compound; space group; system; method; remark; result
Mg2Hg2Se3Te; P3m1; +2% biaxial strain in the (0001) plane, other dimensions held; r²SCAN+D4; -; "strain-induced change in total energy 7.454 meV per atom; half-trace of the in-plane stress tensor (compression negative) 1.980 GPa"
hexagonal Mn-Cu-Ga compound MnCuGa; P63/mmc; ε_biax = +1.6% in the (11-20) plane; SevenNet-l3i5 (machine-learned potential); -; "strain-induced change in total energy 2.441 meV per atom; half-trace of the in-plane stress tensor (compression negative) 1.671 GPa"
α-zinc pyrovanadate; C2/c; uniaxial ε_[001] = -1.5%, ε⊥ = 0; r²SCAN+rVV10; -; "strain-induced change in total energy 1.408 meV per atom; σ_uniaxial (tensile > 0) -2.306 GPa"
Sn4SSeTe2; R3m; +3.6% biaxial strain in the (11-20) plane, other dimensions held; DFT-r2SCAN; doubtful: the cells may differ in a second way, such as a distortion that only some of them made, so their differences needn't come from the stated change; strain-induced change in total energy 15.84 meV per atom